Crystal	Symmetry	Functional	Calculated band gap [eV]
orthorhombic AgGeTe2	Pmn2_1	r²SCAN+rVV10	0.00
orthorhombic YbAl3AmO7	Cmm2	DFT-HSE06	0.15
monoclinic K2Li2CdF6	C2/m	DFT-HSE06	6.99
trigonal NaMnNpBr6	P-31c	DFT-HSE06	3.80
tetragonal Cs3Sn2Br5Cl2	I4/mmm	DFT-HSE06	1.30
Na8As2Se	C2/m	DFT-HSE06	0.81
monoclinic CoTi2S4	C2/m	DFT-HSE06	0.08
rhombohedral KTlSn2Br6	R3	r²SCAN+rVV10	2.82
tetragonal Ca2Cu7Zn	P-4m2	DFT-r2SCAN	0.00
triclinic C28H28CoN2O6	P-1	DFT-HSE06	2.87
monoclinic SrRh2(SeO3)4	P2/m	GW (G0W0 from r²SCAN)	3.18
tetragonal NaPuAsO	P4/nmm	DFT-HSE06	0.00